DFT results

Compound & Case & Method & Remark & Result \\
\hline
the reaction Si3H8* → SiH3SiH2* + SiH3* on Co/Si-terminated CoSi(100) precovered with 0.6 iPr-dad per nm² & 1.56 nm² cell, iPr-dad: 1,4-diisopropyl-1,4-diazabutadiene & r2SCAN+rVV10//rev-vdW-DF2 & the same calculation in rev-vdW-DF2 missed its lab check on clean surfaces' barriers; the energy of spin polarization is rev-vdW-DF2's; the slab's lower magnetic state isn't used & Ea,rev (from separately adsorbed products) 1.20 eV \\
reaction HCl* → Cl* + H* on Ru/Si-terminated CsCl-type RuSi(110) precovered with 3.1 Cl per nm² & 0.97 nm² cell & optB88-vdW//rev-vdW-DF2 & the same calculation in rev-vdW-DF2 missed its lab check on clean surfaces' barriers & Ea,rev (from separately adsorbed products) 0.97 eV; transition-state energy relative to that on the clean surface, both referenced to the gas phase 0.00 eV \\
dissociation of adsorbed HI into adsorbed H and I on Ru(0001) with 2.9 preadsorbed CH₂CHCH₂ per nm² & 1.02 nm² cell & RPBE//rev-vdW-DF2 & - & Ea,rev (from separately adsorbed products) 2.27 eV \\
reaction WO2Cl2* + Si* → WO2Cl* + SiCl* on Si-terminated tetragonal WSi2(112) precovered with 12.9 O per nm² & 1.24 nm² cell & optB88-vdW//rev-vdW-DF2 & the same calculation in rev-vdW-DF2 missed its lab check on clean surfaces' barriers; the surface itself rearranges; the layer rearranges into a higher form than its reference, and a lower one may exist; an adsorbed state may be short-lived; the barrier may be far too high, as the path may not begin at the reactant's lowest pose; may include a further rebuilding of the surface; only an estimate, as no saddle converged & Ea,rev (from separately adsorbed products) 4.31 eV \\
reaction Ni(PF3)* → Ni* + PF3* on Ni-terminated δ-Ni2Si(100) (axes b < a < c) precovered with 8.6 SiCl per nm² & 1.05 nm² cell & rev-vdW-DF2 & this method missed its lab check on clean surfaces' barriers; the layer rearranges into a lower form than its reference; the layer has a lower arrangement that the search missed; the layer rearranges into a higher form than its reference, and a lower one may exist & Ea,rev (from separately adsorbed products) 0.68 eV \\